Calculations on polar orthorhombic (Pca21) ZrO$_{2}$ with Gd on 6.25% of the cation sites and F on 3.12% of the anion sites (no applied stress, one quasirandom Zr$_{30}$Gd$_{2}$O$_{62}$F$_{2}$ supercell, single-domain homogeneous reversal, Pbcm-mediated, O crossing from one side of the cation planes to the other) with DFT (PBEsol) (remark: the same calculation in r2SCAN+rVV10 missed its lab check; real films switch at far lower fields) yield an E$_{c}$,int from the path's maximum slope, forward direction of 14.9 MV/cm and an ideal coercive field from the steepest point of the switching energy profile, backward of 14.4 MV/cm.

Calculations on vacancy-compensated Yb-doped Pca2₁ HfO$_{2}$, Yb on 12.5% of cation sites and vacancies on 3.12% of O sites (stress-free boundary conditions, one quasirandom Hf$_{28}$Yb$_{4}$O$_{62}$ simulation cell, whole-cell polarization switching that swaps polar and spacer layers) with r2SCAN+rVV10 (remark: this method missed its lab check; real films switch at far lower fields) yield an E$_{c}$,int from the path's maximum slope, forward direction of 9.4 MV/cm and an ideal coercive field from the steepest point of the switching energy profile, backward of 4.6 MV/cm.

Calculations on vacancy-compensated Mg-doped Pca2₁ Hf$_{0.5}$Zr$_{0.5}$O$_{2}$, Mg on 3.12% of cation sites and vacancies on 1.56% of O sites ((001) film with ε$_{xx}$ = ε$_{yy}$ = +2% in the film plane, one Zr$_{16}$Hf$_{15}$MgO$_{63}$ SQS supercell, homogeneous reversal, former spacer layers carrying the polarization afterwards and former polar layers acting as spacers) with r2SCAN+rVV10 (remark: this method missed its lab check; the path passes a structure below both polar states; real films switch at far lower fields) yield an E$_{c}$,int from the path's maximum slope, forward direction of 33.6 MV/cm and an ideal coercive field from the steepest point of the switching energy profile, backward of 22.2 MV/cm.

With DFT (PBEsol), we obtain for polar orthorhombic (Pca21) Hf0.5Zr0.5O2 with Y on 6.25% of the cation sites, Ti on 3.12% of the cation sites and compensating vacancies on 1.56% of the O sites (stress-free, one quasi-random Zr15Hf14Y2TiO63 cell, uniform polarization reversal with the polar and spacer layers swapping roles) (remark: the same calculation in r2SCAN+rVV10 missed its lab check; real films switch at far lower fields) an E$_{c}$,int from the path's maximum slope, forward direction of 9.2 MV/cm and an ideal coercive field from the steepest point of the switching energy profile, backward of 7.9 MV/cm.

With r2SCAN meta-GGA, we obtain for vacancy-compensated Ba-doped Pca2₁ ZrO$_{2}$, Ba on 3.12% of cation sites and vacancies on 1.56% of O sites ((111) film with ε$_{xx}$ = ε$_{yy}$ = 0% in the film plane, one Zr$_{31}$BaO$_{63}$ SQS supercell, homogeneous reversal, former spacer layers carrying the polarization afterwards and former polar layers acting as spacers) (remark: the same calculation in r2SCAN+rVV10 missed its lab check; real films switch at far lower fields) an E$_{c}$,int from the path's maximum slope, forward direction of 9.3 MV/cm and an ideal coercive field from the steepest point of the switching energy profile, backward of 6.9 MV/cm.

With r2SCAN meta-GGA, we obtain for vacancy-compensated Al-doped Pca2₁ HfO$_{2}$, Al on 6.25% of cation sites and vacancies on 1.56% of O sites ((111) film, 0% biaxial strain, Hf$_{30}$Al$_{2}$O$_{63}$ SQS cell, homogeneous polarization switching via the tetragonal phase) (remark: the same calculation in r2SCAN+rVV10 missed its lab check; the tetragonal structure is distorted; real films switch at far lower fields) an E$_{c}$,int from the path's maximum slope, forward direction of 10.9 MV/cm and an ideal coercive field from the steepest point of the switching energy profile, backward of 6.1 MV/cm.

Calculations on (Ca, Zr)-codoped w-Al$_{0.75}$Sc$_{0.25}$N with Ca on 4.17% and Zr on 4.17% of cation sites (stress-free, single Al$_{32}$Sc$_{12}$Zr$_{2}$Ca$_{2}$N$_{48}$ special quasirandom structure, collective polarization reversal through the hexagonal-BN-like intermediate) with r2SCAN+rVV10 (remark: this method missed its lab check; real films switch at far lower fields) yield an E$_{c}$,int from the path's maximum slope, forward direction of 14.6 MV/cm and an ideal coercive field from the steepest point of the switching energy profile, backward of 12.5 MV/cm.

With r2SCAN meta-GGA, we obtain for vacancy-compensated Ca-doped Pca2₁ ZrO$_{2}$, Ca on 6.25% of cation sites and vacancies on 3.12% of O sites (no applied stress, one quasirandom Zr$_{30}$Ca$_{2}$O$_{62}$ supercell, single-domain homogeneous reversal, Pbcm-mediated, O crossing from one side of the cation planes to the other) (remark: the same calculation in r2SCAN+rVV10 missed its lab check; the polar phase is strongly distorted; real films switch at far lower fields) an E$_{c}$,int from the path's maximum slope, forward direction of 15.6 MV/cm and an ideal coercive field from the steepest point of the switching energy profile, backward of 19.6 MV/cm.

Calculations on Ce-doped HfO$_{2}$ in the polar Pca2₁ phase, 12.5% of cation sites, with the dopants aggregated on neighbouring sites (unclamped Hf$_{28}$Ce$_{4}$O$_{64}$ supercell, homogeneous polarization inversion via centrosymmetric Pbcm, O shifting across the cation planes) with DFT-LDA (remark: the same calculation in r2SCAN+rVV10 missed its lab check; real films switch at far lower fields) yield an E$_{c}$,int from the path's maximum slope, forward direction of 18.6 MV/cm and an ideal coercive field from the steepest point of the switching energy profile, backward of 19.1 MV/cm.

Calculations on (Zn, Mo)-codoped w-GaN with Zn on 6.25% and Mo on 2.08% of cation sites (stress-free, single Ga$_{44}$Zn$_{3}$MoN$_{48}$ special quasirandom structure, collective polarization reversal through the hexagonal-BN-like intermediate) with DFT-LDA (remark: the same calculation in r2SCAN+rVV10 missed its lab check; real films switch at far lower fields) yield an E$_{c}$,int from the path's maximum slope, forward direction of 35.3 MV/cm and an ideal coercive field from the steepest point of the switching energy profile, backward of 36.3 MV/cm.

Calculations on vacancy-compensated Gd-doped Pca2₁ Hf$_{0.5}$Zr$_{0.5}$O$_{2}$, Gd on 6.25% of cation sites and vacancies on 1.56% of O sites ((001) film with ε$_{xx}$ = ε$_{yy}$ = -3% in the film plane, one Hf$_{15}$Zr$_{15}$Gd$_{2}$O$_{63}$ SQS supercell, homogeneous reversal, former spacer layers carrying the polarization afterwards and former polar layers acting as spacers) with r2SCAN meta-GGA (remark: the same calculation in r2SCAN+rVV10 missed its lab check; real films switch at far lower fields) yield an E$_{c}$,int from the path's maximum slope, forward direction of 11.4 MV/cm and an ideal coercive field from the steepest point of the switching energy profile, backward of 7.3 MV/cm.

Calculations on polar orthorhombic (Pca21) Hf0.75Zr0.25O2 with uncompensated vacancies on 1.56% of the O sites (stress-free, one quasi-random Hf24Zr8O63 cell, uniform polarization reversal through the tetragonal structure) with r2SCAN+rVV10 (remark: this method missed its lab check; real films switch at far lower fields) yield an E$_{c}$,int from the path's maximum slope, forward direction of 16.5 MV/cm and an ideal coercive field from the steepest point of the switching energy profile, backward of 16.5 MV/cm.

With r2SCAN meta-GGA, we obtain for vacancy-compensated Y-doped Pca2₁ ZrO$_{2}$, Y on 6.25% of cation sites and vacancies on 1.56% of O sites ((111) film, -1% biaxial strain, Zr$_{30}$Y$_{2}$O$_{63}$ SQS cell, homogeneous polarization switching via the tetragonal phase) (remark: the same calculation in r2SCAN+rVV10 missed its lab check; real films switch at far lower fields) an E$_{c}$,int from the path's maximum slope, forward direction of 7.2 MV/cm and an ideal coercive field from the steepest point of the switching energy profile, backward of 5.5 MV/cm.

Calculations on (Zn, Zr)-codoped w-GaN with Zn on 25% and Zr on 25% of cation sites (stress-free, single Ga$_{24}$Zn$_{12}$Zr$_{12}$N$_{48}$ special quasirandom structure, collective polarization reversal through the hexagonal-BN-like intermediate) with r2SCAN+rVV10 (remark: this method missed its lab check; real films switch at far lower fields) yield an E$_{c}$,int from the path's maximum slope, forward direction of 17.8 MV/cm and an ideal coercive field from the steepest point of the switching energy profile, backward of 18.4 MV/cm.

With DFT-LDA, we obtain for wurtzite Al$_{0.67}$Sc$_{0.33}$N doped with 4.17% In on the cation sites (stress-free, single Al$_{30}$Sc$_{16}$In$_{2}$N$_{48}$ special quasirandom structure, collective polarization reversal through the hexagonal-BN-like intermediate) (remark: the same calculation in r2SCAN+rVV10 missed its lab check; real films switch at far lower fields) an E$_{c}$,int from the path's maximum slope, forward direction of 9.2 MV/cm and an ideal coercive field from the steepest point of the switching energy profile, backward of 9.6 MV/cm.

Calculations on wurtzite AlN doped with 4.17% B on the cation sites (+3% biaxially strained (0001) film, disorder represented by a single Al$_{46}$B$_{2}$N$_{48}$ SQS, concerted polarization flip through the flat-layered hexagonal structure) with DFT-LDA (remark: the same calculation in r2SCAN+rVV10 missed its lab check; real films switch at far lower fields) yield an E$_{c}$,int from the path's maximum slope, forward direction of 23.5 MV/cm and an ideal coercive field from the steepest point of the switching energy profile, backward of 23.5 MV/cm.